Calculated properties

- HfCa2Se4 [Pbam, No. 55]: HSE06 calculated energy gap 1.8 eV
- C6H13Cl3CoN2 [P2_1, No. 4]: r2SCAN+rVV10 magnetic moment on the cobalt atom 2.40 Bohr magnetons